According to DFT-HSE06, orthorhombic Si$_{2}$GeO$_{6}$ [C222] has a theoretical bandgap of 6.65 eV.
According to PBE+D3(BJ), BiSbSe3 [R3m] has a mean atomic volume of 27.2 Å³/atom.